* ZnO (space group P63mc) doped with 1.2×10²¹ cm⁻³ Ge (2.78% of the Zn sublattice), periodic neutral impurities, r2SCAN lattice of the undoped host, spin-orbit coupling neglected: HSE06 on r2SCAN geometries (remark: this method missed its lab check) optical band gap widening of the undoped host with the same number of electrons in the rigid-band model 1.887 eV, rigid-band conductivity effective mass of the pure host at the same free-electron density 0.533 m_0, unscreened plasma energy of the undoped host in the rigid-band approximation at the same electron concentration 2.47 eV
* InAs (F-43m) with S on 1.56% of the As sites (2.8×10²⁰ cm⁻³), periodic array of neutral dopants, at the undoped r2SCAN+rVV10 lattice, no spin-orbit coupling: TASK on r2SCAN geometries (remark: the same calculation in HSE06 missed its lab check; the sampled k-points may miss some valleys) absorption-edge blueshift for the pristine host with as many added electrons and a uniform compensating background 1.221 eV, optical mass m_opt with the donors replaced by host atoms and jellium at the same free-electron count 0.255 m_0, unscreened plasma energy Ep of the undoped host with an equal conduction-electron density on a uniform positive background 1.23 eV
* germanium (space group Fd-3m) substitutionally doped with boron to 2.0×10²⁰ atoms/cm³ (0.463 atomic percent), neutral dopants in a periodic supercell, undoped r2SCAN lattice parameters, without SOC, CBM taken at L: LAK on r2SCAN geometries (remark: the same calculation in HSE06 missed its lab check) Burstein–Moss shift of the undoped host at the same hole concentration in the rigid-band approximation 0.282 eV, m_opt (pristine host, rigid-band model, equal hole density) 0.268 m_0, rigid-band unscreened plasma energy of the pristine host at equal hole density 1.02 eV
* R3m-structured InGaZnO4 with 7.7×10²⁰ Ti atoms per cubic centimeter in place of 6.25% of its In atoms, host crystal with unmixed Ga and Zn layers at its undoped r2SCAN lattice constants, regularly spaced neutral dopants, without spin-orbit effects: r2SCAN meta-GGA (remark: the same calculation in HSE06 missed its lab check) optical band gap widening of the undoped host with the same number of electrons in the rigid-band model 1.005 eV, rigid-band conductivity effective mass of the pure host at the same free-electron density 0.391 m_0, unscreened plasma energy of the undoped host in the rigid-band approximation at the same electron concentration 1.64 eV
* InAs (F-43m) with Cd on 6.25% of the In sites (1.1×10²¹ cm⁻³), periodic array of neutral dopants, at the undoped r2SCAN+rVV10 lattice, no spin-orbit coupling: HSE06 on r2SCAN geometries (remark: this method missed its lab check) Burstein–Moss shift of the undoped host at the same hole concentration in the rigid-band approximation 0.592 eV, m_opt (pristine host, rigid-band model, equal hole density) 0.477 m_0, rigid-band unscreened plasma energy of the pristine host at equal hole density 1.79 eV
* In2O3 (Ia-3) with Sn on 6.25% of the In sites (1.9×10²¹ cm⁻³), periodic array of neutral dopants, site beside 6 O, at the undoped r2SCAN lattice, site symmetry -3, no spin-orbit coupling: TASK on r2SCAN geometries (remark: the same calculation in HSE06 missed its lab check; another form is close in energy, and other methods may prefer it) optical band gap widening of the undoped host with the same number of electrons in the rigid-band model 1.623 eV, rigid-band conductivity effective mass of the pure host at the same free-electron density 0.461 m_0, unscreened plasma energy of the undoped host in the rigid-band approximation at the same electron concentration 2.39 eV
* F-43m GaAs host with silicon incorporated at 3.12% of the arsenic lattice positions (6.9×10²⁰ cm⁻³), periodic neutral impurities, r2SCAN lattice of the undoped host, spin-orbit coupling neglected: HSE06 on r2SCAN geometries (remark: this method missed its lab check) Burstein–Moss shift of the undoped host at the same hole concentration in the rigid-band approximation 0.437 eV, m_opt (pristine host, rigid-band model, equal hole density) 0.403 m_0, rigid-band unscreened plasma energy of the pristine host at equal hole density 1.53 eV
* F-43m InP host with cadmium incorporated at 3.12% of the indium lattice positions (6.1×10²⁰ cm⁻³), regular array of uncharged dopant atoms, r2SCAN+rVV10-optimized cell of the undoped host, spin-orbit effects omitted: r2SCAN meta-GGA (remark: the same calculation in HSE06 missed its lab check) Burstein–Moss shift of the undoped host at the same hole concentration in the rigid-band approximation 0.324 eV, m_opt (pristine host, rigid-band model, equal hole density) 0.512 m_0, rigid-band unscreened plasma energy of the pristine host at equal hole density 1.28 eV
* SnO2 (P42/mnm) with As on 6.25% of the Sn sites (1.7×10²¹ cm⁻³), periodic array of neutral dopants, at the undoped r2SCAN lattice, no spin-orbit coupling: TASK on r2SCAN geometries (remark: the same calculation in HSE06 missed its lab check) optical band gap widening of the undoped host with the same number of electrons in the rigid-band model 1.736 eV, rigid-band conductivity effective mass of the pure host at the same free-electron density 0.458 m_0, unscreened plasma energy of the undoped host in the rigid-band approximation at the same electron concentration 2.28 eV
* heavily bromine-doped β-Ga2O3 (C2/m) with dopants occupying 2.78% of the oxygen sites (1.6×10²¹ atoms/cm³), periodic array of neutral dopants, site beside 3 Ga (1 of them tetrahedral), at the undoped r2SCAN lattice, no spin-orbit coupling: TASK on r2SCAN geometries (remark: the same calculation in HSE06 missed its lab check; forms that distort the whole host were lower) optical band gap widening of the undoped host with the same number of electrons in the rigid-band model 1.293 eV, rigid-band conductivity effective mass of the pure host at the same free-electron density 0.492 m_0, unscreened plasma energy of the undoped host in the rigid-band approximation at the same electron concentration 2.11 eV
* Ge (Fd-3m) with Al on 1.56% of the Ge sites (6.8×10²⁰ cm⁻³), periodic array of neutral dopants, at the undoped r2SCAN lattice, no spin-orbit coupling, conduction band edge taken at L: HSE06 on r2SCAN geometries (remark: this method missed its lab check) blue shift of the absorption edge 0.561 eV, hole optical effective mass 0.291 m_0, unscreened plasma frequency 1.80 eV
* GaN (space group P63mc) doped with 2.7×10²¹ cm⁻³ Ge (6.25% of the Ga sublattice), periodic neutral impurities, r2SCAN lattice of the undoped host, spin-orbit coupling neglected: TASK on r2SCAN geometries (remark: the same calculation in HSE06 missed its lab check) optical band gap widening of the undoped host with the same number of electrons in the rigid-band model 2.227 eV, rigid-band conductivity effective mass of the pure host at the same free-electron density 0.603 m_0, unscreened plasma energy of the undoped host in the rigid-band approximation at the same electron concentration 2.51 eV